{"formula": "amorphous MoO3 surface bearing 4.1 OH groups per square nanometer, a model of the native oxide on Mo metal", "case": "(2,4-dimethylpentadienyl)(ethylcyclopentadienyl)ruthenium adsorbed, 1.46 nm² cell, gas at 10 Pa", "xc": "transition-state theory on HSE06-D3(BJ)//r2SCAN+rVV10", "remark": "not checked against measurements; an electron probably moves on adsorption; its electronic state is in doubt; one patch of a glass that a learned potential made; the adsorbed molecule is an ion", "lg θeq for molecular adsorption at 250 °C, with no reactions considered": 0.0}
{"formula": "clean Ru(0001) surface", "case": "reaction TiBr4 → TiBr3* + Br* at a full inhibitor layer of aniline (bound by aniline → C6H6N* + ½ H2; 1.9 per nm²), 1.57 nm² cell", "xc": "rev-vdW-DF2//r2SCAN+rVV10", "remark": "not checked against measurements", "energy of the adsorbed products relative to the separated reactants [eV]": -3.53}